First-principles data

r2SCAN predicts that the (100) surface of Ti2GeSi3 (space group Pmmn) (ending in Ti2GeSi3 over Ti2GeSi3) has a vacuum work function of 4.44 eV. r2SCAN predicts that thortveitite-type indium germanate (space group C2/m, #12) has a distance to the convex hull of 0.0 meV per atom, a cohesive energy of the solid of 4.79 eV/atom and a D_calc of 5.66 g/cm3. r²SCAN with HSE06 band edges predicts that a S vacancy defect in InPS₄ (space group I4̄, #82) (remark: further charges may be stable) has a ZPL (h⁺ capture at q = -1) of 2.38 eV, a structural relaxation energy after a defect of charge -1 captures a hole of 0.72 eV, an average vibrational quantum for hole capture by a center of charge -1 of 25 meV, a lower limit of the Huang-Rhys parameter for hole capture at q = -1 of 28.5, a ΔEb (classical, nonradiative hole capture, q = -1) of 0.95 eV and an emission maximum assuming radiative hole capture by a center of charge -1 of 1.66 eV. r2SCAN gives a neutral Sb vacancy defect in FeZr₆Sb₂ (space group P6̄2m, #189) (under antimony-rich conditions) an unrelaxed formation energy E_f of 4.58 eV and a total moment difference (final − initial) of 0.4 Bohr magnetons. r2SCAN predicts that a neutral Cu vacancy defect in CuBSeS (space group Cc, #9) (under copper-rich conditions) has an unrelaxed formation energy E_f of 0.26 eV. HSE06 gives a Te interstitial in MgTeO₄ (space group P2/c, #13) (remark: further charges may be stable) a (2+/4+) defect level above the top of the valence band of 2.20 eV, a (2+/4+) defect level below the bottom of the conduction band of 1.42 eV, a (1+/2+) defect level above the top of the valence band of 3.39 eV, a (1+/2+) defect level below the bottom of the conduction band of 0.23 eV, a (0/1+) defect level above the top of the valence band of 3.56 eV and a (0/1+) defect level below the bottom of the conduction band of 0.06 eV. HSE06 predicts that the (100) surface of SrMn2(PO4)2 (space group P-1) (ending in SrMn over O, O, O, O and MnPO3, from the bulk band edges) has an ionization energy of 6.70 eV. r²SCAN+rVV10 with HSE06 band edges predicts that Cl vacancy in AuCl (space group I41/amd) has a number of unpaired spins in charge state +1 of 0.00, a number of unpaired spins in charge state 0 of 1 and a number of unpaired spins in charge state -1 of 0.00. r²SCAN+rVV10 gives GdInI6 (space group C2) a monolayer E_vac − E_VBM of 6.72 eV, a depth of the monolayer conduction band minimum below the vacuum level of 4.63 eV, a net moment μ_net of the free-standing layer of 7 μB per formula unit, an out-of-plane distance between a layer's outermost nuclei of 3.47 Å, a basal spacing of the crystal of 6.94 Å and a shortest interlayer contact of 4.22 Å. r2SCAN predicts that an isolated Mn solute atom in RuCo (space group Pmma, #51) (remark: it replaces Co; with a chemical potential of 0.0 eV for the replaced atom) has a ΔH_sol (elemental solute reference) of -0.40 eV. r²SCAN+U gives the (100) facet of nickel ultraphosphate (space group P2₁/c, #14) (O termination above P) an O surface-atom displacement along the outward normal, referenced to the slab center of 0.07 Å. r²SCAN with HSE06 band edges predicts that an Al interstitial in tricalcium aluminate (space group I4/mmm, #139) (remark: further charges may be stable) has a ZPL (h⁺ capture at q = +2) of 3.22 eV, a structural relaxation energy after a defect of charge +2 captures a hole of 1.21 eV, an average vibrational quantum for hole capture by a center of charge +2 of 71 meV, a lower limit of the Huang-Rhys parameter for hole capture at q = +2 of 17.1, a ΔEb (classical, nonradiative hole capture, q = +2) of 0.83 eV and an emission maximum assuming radiative hole capture by a center of charge +2 of 2.00 eV.